First-principles data

Formula; Space group; System; Theory; Result
monoclinic Sb₄Se₃Te₃; C2/m; -; GGA-PBEsol; V/N 29.4 Å³ per atom
TiZr3O8; I4/mmm; at 4 GPa; r²SCAN; V/N 10.4 Å³ per atom
orthorhombic TaVO₅; Pmn2₁; (010) biaxial strain, ε = -0.8%; GGA-PBE; "longest O–neighbour distance in the first coordination sphere 2.155 Å; out-of-plane strain ε_⊥ for the (010) orientation 0.866 %"
tetragonal GeSc₂Te₄; I4̄m2; -; r²SCAN; conduction-band effective mass 0.46 m_0